GaInMg (Amm2, No. 38)
functional: DFT-r2SCAN
remark: metallic, and in good metals electrons carry most of the heat
K/G: 4.26
longitudinal sound velocity: 3.47 km/s
shear sound velocity: 1.47 km/s
average acoustic velocity: 1.66 km/s
TD: 179 K
minimum lattice thermal conductivity κ_min: 0.47 W/m-K

BiSe2 (C2/m)
functional: r2SCAN+rVV10
mdh*: 0.95 m₀
effective density of states for holes at room temperature: 2.3e+19 cm^-3
energy separation between the two highest valence bands: 0.12 eV

AlCa3N3 (Cmce, No. 64)
functional: DFT-HSE06
theoretical band gap Eg: 3.31 eV

AlZnSr2 (R3m, No. 160)
functional: r2SCAN+rVV10
unscreened Drude ħω_p: 3.52 eV
minimum unscreened plasma energy over polarizations: 3.40 eV
lowest plasmon frequency: 9.84 eV
negative of the ratio of the real to the imaginary part of the permittivity at 633 nm: 1.0
percentage of solar radiation absorbed by an opaque slab: 38 %
daylight transmittance of a 10 nm film: 52 %

RuBaO4 (P2_1/c, No. 14)
functional: DFT-HSE06
size of the largest magnetic moment inside any ruthenium atomic sphere: 0.82 Bohr magnetons
size of the largest magnetic moment inside any oxygen atomic sphere: 0.20 Bohr magnetons

Sn4Ca (Imma, No. 74)
functional: DFT-r2SCAN
maximum ρλ over the transport axes: 25.7 ×10⁻¹⁶ Ω m²

K3Te2S (P-62m)
functional: r2SCAN+rVV10
S 3p orbital occupancy per atom: 4.8
S 3p-band center vs. VBM (occupied states): -2.45 eV

GaInCu2Pd2Hf2 (P-4m2, No. 115)
functional: DFT-r2SCAN
real relative permittivity (n² − k²) at 633 nm: -3.6
ε2 at 633 nm: 16

Pt2Mo3N (P4_132, No. 213)
functional: DFT-r2SCAN
real relative permittivity (n² − k²) at 633 nm: 2.1
ε2 at 633 nm: 40

C8H9F8N4NiSb (P4/nmm, No. 129)
functional: DFT-HSE06
theoretical band gap Eg: 3.66 eV

MnSb2H4F16 (P-1, No. 2)
functional: r2SCAN+U+rVV10
magnetic moment on the manganese atom: 4.27 Bohr magnetons

NpHgPbCl6 (P-31c, No. 163)
functional: r2SCAN+rVV10
theoretical band gap Eg: 0.71 eV